DFT results

With HSE06 on r2SCAN geometries, we obtain for a Zn atom (bonded to 4 O at 1.88 to 2.02 Å) in amorphous InGaZnO4 of low density (5.24 g/cm³) (defect-free, quenched sample 1) (remark: such values missed their lab check; a learned potential made the glass) an electric quadrupole interaction constant C_Q(⁶⁷Zn) of -19.7 MHz.